- tetragonal Al2PdIr2MnTi2 (P-4m2): PET-OMat-S (machine-learned potential) atomic volume 14.1 A^3/atom
- rhombohedral FeLa2LiO6 (R-3), -1.5% [0001] uniaxial strain: SevenNet-0 (machine-learned potential) (remark: not the ground state) E(ε) − E(0) 0.898 meV per atom, uniaxial stress (+ tensile, − compressive) -1.686 GPa